DFT results

Within HSE06, Sc2AlN3 in P-3m1 (+2.4% uniaxial strain along [0001], other dimensions held) is found to have a calculated smallest direct gap of 2.989 eV.